wurtzite zinc sulfide(11-20) (7.6 Å thin film) was studied in DFT-LDA (remark: doubtful: it includes the strain energy of another functional's geometry), where its surface energy equals 0.59 J/m². Within GGA-PBE, the (11-20) surface of AuInTe2 in R3m (4.6 Å film) is found to have a surface energy of 0.09 J/m².